Calculated properties

Ti4CoCu8Al3 (space group P4/mmm) | r2SCAN meta-GGA | net moment 0.32 μB/atom